First-principles data

Y4PTe2S in P2/m by r2SCAN+rVV10 -> abs. cross section per particle volume (small sphere in water, 400–700 nm) 20 μm²/μm³, abs. cross section per particle volume (small sphere in water, 700–1350 nm) 13 μm²/μm³
cubic Co₄MgTi in F4̄3m by r²SCAN -> abs. cross section per particle volume (small sphere in water, 400–700 nm) 13 μm²/μm³, abs. cross section per particle volume (small sphere in water, 700–1350 nm) 3.8 μm²/μm³
monoclinic Ag₂Zn₅ in C2/m by r²SCAN -> abs. cross section per particle volume (small sphere in water, 400–700 nm) 9.5 μm²/μm³, abs. cross section per particle volume (small sphere in water, 700–1350 nm) 2.2 μm²/μm³
monoclinic Au₆Ga₂Y in C2/m by r²SCAN -> abs. cross section per particle volume (small sphere in water, 400–700 nm) 18 μm²/μm³, abs. cross section per particle volume (small sphere in water, 700–1350 nm) 3.6 μm²/μm³
cubic Cr₆GaSi in Pm3̄ by r²SCAN -> abs. cross section per particle volume (small sphere in water, 400–700 nm) 9.4 μm²/μm³, abs. cross section per particle volume (small sphere in water, 700–1350 nm) 3.4 μm²/μm³
BaCa2Zn in P4mm by r²SCAN -> abs. cross section per particle volume (small sphere in water, 400–700 nm) 47 μm²/μm³, abs. cross section per particle volume (small sphere in water, 700–1350 nm) 5.9 μm²/μm³
CaZrPt2 in P4/mmm by r²SCAN -> abs. cross section per particle volume (small sphere in water, 400–700 nm) 25 μm²/μm³, abs. cross section per particle volume (small sphere in water, 700–1350 nm) 5.7 μm²/μm³
Sc6Al2N in Fm-3m by r²SCAN -> abs. cross section per particle volume (small sphere in water, 400–700 nm) 21 μm²/μm³, abs. cross section per particle volume (small sphere in water, 700–1350 nm) 4.9 μm²/μm³
LaY3Pd12 in P4/mmm by r²SCAN -> abs. cross section per particle volume (small sphere in water, 400–700 nm) 8.2 μm²/μm³, abs. cross section per particle volume (small sphere in water, 700–1350 nm) 6.3 μm²/μm³
cubic GaSe₈V₄ by r²SCAN -> abs. cross section per particle volume (small sphere in water, 400–700 nm) 9.8 μm²/μm³, abs. cross section per particle volume (small sphere in water, 700–1350 nm) 2.2 μm²/μm³
CaMg4Pt2 in P42/mnm by r²SCAN -> abs. cross section per particle volume (small sphere in water, 400–700 nm) 25 μm²/μm³, abs. cross section per particle volume (small sphere in water, 700–1350 nm) 4.2 μm²/μm³
tetragonal CaMg₂Sn₂ in P4/nmm by r²SCAN -> abs. cross section per particle volume (small sphere in water, 400–700 nm) 9.3 μm²/μm³, abs. cross section per particle volume (small sphere in water, 700–1350 nm) 7.0 μm²/μm³
tetragonal CN₄Sc₅ in I4/m by r²SCAN -> abs. cross section per particle volume (small sphere in water, 400–700 nm) 18 μm²/μm³, abs. cross section per particle volume (small sphere in water, 700–1350 nm) 10 μm²/μm³
hexagonal AuInTm in P6̄2m by r²SCAN -> abs. cross section per particle volume (small sphere in water, 400–700 nm) 15 μm²/μm³, abs. cross section per particle volume (small sphere in water, 700–1350 nm) 3.3 μm²/μm³
hexagonal CoSc₈Zn₃ in P6₃mc by r²SCAN -> abs. cross section per particle volume (small sphere in water, 400–700 nm) 17 μm²/μm³, abs. cross section per particle volume (small sphere in water, 700–1350 nm) 5.1 μm²/μm³
orthorhombic B₆ReY₂ in Pbam by r²SCAN -> abs. cross section per particle volume (small sphere in water, 400–700 nm) 10 μm²/μm³, abs. cross section per particle volume (small sphere in water, 700–1350 nm) 5.9 μm²/μm³
tetragonal AuCu₂Ti₂ in P4/mbm by r²SCAN -> abs. cross section per particle volume (small sphere in water, 400–700 nm) 14 μm²/μm³, abs. cross section per particle volume (small sphere in water, 700–1350 nm) 4.5 μm²/μm³
orthorhombic Al₅Au₄Ca₂ in Fmmm by r²SCAN -> abs. cross section per particle volume (small sphere in water, 400–700 nm) 18 μm²/μm³, abs. cross section per particle volume (small sphere in water, 700–1350 nm) 4.9 μm²/μm³
monoclinic CuRbSe₃Y in P2₁/m by r2SCAN+rVV10 -> abs. cross section per particle volume (small sphere in water, 400–700 nm) 4.3 μm²/μm³, abs. cross section per particle volume (small sphere in water, 700–1350 nm) 9.3 μm²/μm³
Mg2Au4Zn3 in C2/m by r²SCAN -> abs. cross section per particle volume (small sphere in water, 400–700 nm) 14 μm²/μm³, abs. cross section per particle volume (small sphere in water, 700–1350 nm) 2.1 μm²/μm³
tetragonal CInY₂Zr in P4/mmm by r²SCAN -> abs. cross section per particle volume (small sphere in water, 400–700 nm) 12 μm²/μm³, abs. cross section per particle volume (small sphere in water, 700–1350 nm) 2.6 μm²/μm³
Sr2CoO4 in I4/mmm by r2SCAN+U -> abs. cross section per particle volume (small sphere in water, 400–700 nm) 26 μm²/μm³, abs. cross section per particle volume (small sphere in water, 700–1350 nm) 12 μm²/μm³
trigonal Cu₂Y₃Zn in P3̄m1 by r²SCAN -> abs. cross section per particle volume (small sphere in water, 400–700 nm) 24 μm²/μm³, abs. cross section per particle volume (small sphere in water, 700–1350 nm) 8.6 μm²/μm³
orthorhombic AsSeY in Pnma by r²SCAN -> abs. cross section per particle volume (small sphere in water, 400–700 nm) 13 μm²/μm³, abs. cross section per particle volume (small sphere in water, 700–1350 nm) 3.3 μm²/μm³